DFT results

At the DFT-HSE06 level, RbKAgAs [P21/m] (remark: doubtful) shows a hole conductivity effective mass (directional harmonic mean) of 2.631 m₀. At the DFT (LDA) level, TiSnGe2O8 [Immm] shows a hole conductivity effective mass (directional harmonic mean) of 1.513 m₀. According to DFT-r2SCAN, Cd4Zn2S3Te3 [Cm] has a hole conductivity effective mass (directional harmonic mean) of 0.275 m₀. According to optB88-vdW, an ultrathin sheet of ordered W0.4Mo0.6S1.2Se0.8 [Cm, monoclinic] (1L) (remark: doubtful) has a hole conductivity effective mass (directional harmonic mean) of 0.531 m₀. At the MS-B86bl level, ZnCdSn2S2Cl4 [C2/m] shows a hole conductivity effective mass (directional harmonic mean) of 1.515 m₀. According to DFT-PBEsol, CsRbH2Br3Cl [C2, monoclinic] (remark: doubtful) has a hole conductivity effective mass (directional harmonic mean) of 1.112 m₀. According to WC, CsAsH2 [Cm, monoclinic] has a hole conductivity effective mass (directional harmonic mean) of 1.971 m₀. At the r2SCAN+D3(BJ) level, an ultrathin sheet of WMo2Se3Te3 [Cm, monoclinic] (2L) (remark: doubtful) shows a hole conductivity effective mass (directional harmonic mean) of 0.573 m₀. According to DFT-PBEsol, Ga2AlNP2 [I-4m2, tetragonal] has a hole conductivity effective mass (directional harmonic mean) of 0.257 m₀, a Voigt–Reuss–Hill shear modulus of 56.04 GPa, a VRH Young's modulus of 142.8 GPa, a single-crystal elastic constant C11 of 195.2 GPa and a single-crystal elastic constant C12 of 43.18 GPa. At the DFT-PBEsol level, ordered Mo0.5W1.5OsTe4 [P1, triclinic] (remark: doubtful: the gap is so narrow that the bands may be inverted) shows a hole conductivity effective mass (directional harmonic mean) of 0.585 m₀. At the DFT-PBEsol level, Mg4La4N4SO3 [Cm, monoclinic] (remark: doubtful) shows a hole conductivity effective mass (directional harmonic mean) of 1.608 m₀. According to mTASK, ordered LiSrAs0.25P0.75 [Pm, monoclinic] has a hole conductivity effective mass (directional harmonic mean) of 0.525 m₀.